Calculated properties

Within r2SCAN, Th at the Σ7 (321)[-111] symmetric tilt grain boundary in fcc Ir (substituting for Ir 3.5 Å from the boundary plane, one solute atom per 0.83 nm²) (remark: this method missed its lab check) is found to have a segregation energy from a substitutional site in bulk Ir (negative if bound) of -0.59 eV.